At the ωB97M-V//r2SCAN+rVV10 level, the reaction O-Ni(acac)* + H2S → O-Ni(SH)* + Hacac (co-reactant's ligand exchange; following O-H* + Ni(acac)2 → O-Ni(acac)* + Hacac; the grafted Ni is bonded to one O and one OH of the surface) on silanol-terminated SiO2(101) in the α-cristobalite structure, α_OH = 4.9 OH/nm² (single silanols only) (surface supercell of 1.63 nm²) (remark: not checked against measurements) shows an adsorption energy before reaction (negative if bound) of -0.54 eV, an energy of the separated products relative to the separated reactants of 0.99 eV, a ΔE_rxn from the separated reactants to the separated products, at the most favourable site found of 0.89 eV, an energy of reaction from isolated reactants to adsorbed products, before any product desorbs of -0.11 eV and a desorption energy of the gaseous product of 1.09 eV.

At the rev-vdW-DF2//r2SCAN+rVV10 level, the etch step H2O2(g) → H2O (near the surface, with no covalent bond to it) + O (on the site's own Si and its neighbour Si), with the surface's Si-Si (the named bond) parted (the first reaction of H2O2 near the Si-Si chain bond of (*Si)(*SiH)2Si(OH)) on Si(110) surface with each topmost Si atom bonded to one H atom (in-plane cell area of 1.25 nm²) (remark: not checked against measurements) shows a reactant adsorption energy (negative if bound) of -0.37 eV and an energy of the product state with respect to the non-interacting reactants of -4.77 eV.

At the ωB97M-V//r2SCAN+rVV10 level, the reaction N-H* + SbCl3 → N-SbCl2* + HCl (first ligand exchange) on β-Si3N4(0001) bearing 6.0 NH2 groups and 6.0 NH groups per nm² (surface supercell of 1.50 nm²) (remark: not checked against measurements) shows an adsorption energy before reaction (negative if bound) of -1.31 eV, an energy of the separated products relative to the separated reactants of 0.26 eV and a ΔE_rxn from the separated reactants to the separated products, at the most favourable site found of 0.13 eV.

According to HSE06-D3(BJ)//r2SCAN+rVV10, the reaction ZrCl4 → ZrCl3* + Cl* (dissociative adsorption) on unpassivated Ge(100) p(2×2) surface with buckled dimers (surface supercell of 1.28 nm²) (remark: not checked against measurements) has an adsorption energy before reaction (negative if bound) of -1.42 eV, an overall reaction energy, from the separated reactants to the product of -1.28 eV and a ΔE_rxn from the separated reactants to the product, at the most favourable site found of -1.34 eV.